Calculated properties

Compound; Case; Method; Remark; Migration energy of the substitutional phosphorus–molybdenum vacancy complex along [010] [eV]; Migration energy of the substitutional phosphorus–molybdenum vacancy complex along [1̄00] [eV]; Em(P_i) along [010], interstitial or interstitialcy [eV]; Em(P_i) along [1̄00], interstitial or interstitialcy [eV]
P diffusion along the coincidence interface of Mo(001) with TiN(001); matched at 8:9 surface cells, rotated by 45°, TiN strained by -0.7% and -0.7%; r²SCAN; "this method missed its lab check; an idealized interface"; 2.50; 2.50; 2.00; 2.00